Q: What does r2SCAN-D4//ωB97X-D3(BJ) give for the gas-phase dissociative electron attachment e⁻ + AlMe2F → AlMe2 + F⁻ (remark: not checked against measurements)?
A: The thermodynamic threshold energy at 0 K is 3.50 eV.

Q: What does CCSD(T)//ωB97X-D3(BJ) give for the gas-phase dissociative ionization e⁻ + AlCpH2 → AlCpH + H⁺ + 2 e⁻ (remark: not checked against measurements)?
A: The thermodynamic threshold energy at 0 K is 16.96 eV.

Task: estimate the r2SCAN-D4//ωB97X-D3(BJ) result for the gas-phase dissociative ionization e⁻ + WF5(SMe) → WF4(SMe) + F⁺ + 2 e⁻ (remark: not checked against measurements).
Answer: thermodynamic threshold energy at 0 K 22.01 eV

Q: What does B2GP-PLYP-D3(BJ)//ωB97X-D3(BJ) give for the gas-phase dissociative electron attachment e⁻ + GeMe2F2 → GeMe2F⁻ + F (remark: not checked against measurements)?
A: The thermodynamic threshold energy at 0 K is 4.03 eV.

Q: What does B2GP-PLYP-D3(BJ)//ωB97X-D3(BJ) give for the gas-phase dissociative electron attachment e⁻ + TiEtCl3 → TiEtCl2 + Cl⁻ (remark: not checked against measurements)?
A: The thermodynamic threshold energy at 0 K is 0.88 eV.

Q: What does PBE0-D3(BJ)//ωB97X-D3(BJ) give for dissociative electron attachment to gas-phase Zr(SiH3)4 producing Zr(SiH3)3⁻ and SiH3 (remark: not checked against measurements)?
A: The thermodynamic threshold energy at 0 K is 0.23 eV.

Q: What does ωB97M-V//ωB97X-D3(BJ) give for the gas-phase electron-impact dissociative ionization ZnHBr + e⁻ → H⁺ + ZnBr + 2e⁻ (remark: not checked against measurements)?
A: The thermodynamic threshold energy at 0 K is 16.82 eV.

Task: estimate the r2SCAN-D4//ωB97X-D3(BJ) result for the gas-phase electron-impact dissociative ionization BaH2 + e⁻ → H⁺ + BaH + 2e⁻ (remark: not checked against measurements).
Answer: thermodynamic threshold energy at 0 K 16.02 eV

Task: estimate the ωB97M-V//ωB97X-D3(BJ) result for the gas-phase ion-pair formation e⁻ + TaCl2(NMe2) → TaCl(NMe2)⁺ + Cl⁻ + e⁻ (remark: not checked against measurements; a ground state's spin is unsure; spin-contaminated).
Answer: thermodynamic threshold energy at 0 K 7.97 eV

Task: estimate the PBE0-D3(BJ)//ωB97X-D3(BJ) result for electron-impact cracking of GeH2(NH2) gas to GeH(NH2)⁺ + H + 2e⁻ (remark: not checked against measurements).
Answer: thermodynamic threshold energy at 0 K 10.35 eV

Task: estimate the r2SCAN-D4//ωB97X-D3(BJ) result for the gas-phase ion-pair formation e⁻ + BMe2(NH3) → BMe(NH3)⁺ + CH3⁻ + e⁻ (remark: not checked against measurements).
Answer: thermodynamic threshold energy at 0 K 9.45 eV

Q: What does ωB97M-V//ωB97X-D3(BJ) give for the gas-phase dissociative electron attachment e⁻ + SnMe3I → SnMe2I + CH3⁻ (remark: not checked against measurements)?
A: The thermodynamic threshold energy at 0 K is 2.85 eV.